First-principles data

Crystal & Symmetry & Case & Functional & Remark & Theoretical electronic band gap [eV] \\
\hline
Hf3ZrO8 & Pmm2 & -0.5% uniaxial strain along [001] & LDA & - & 4.3 \\
trigonal GeBi$_{2}$Sb$_{2}$Te$_{7}$ & P3m1 & - & HSE06@PBE & doubtful: the step to a band edge, which was taken from another method's bands, may not hold here & 0.4 \\